First-principles data

Task: estimate the PET-OMat-S (machine-learned potential) result for Al2B2N2SbAs in Cm.
Answer: lowest q = 0 optical phonon frequency ν_opt (minus sign if imaginary) 101.7 1/cm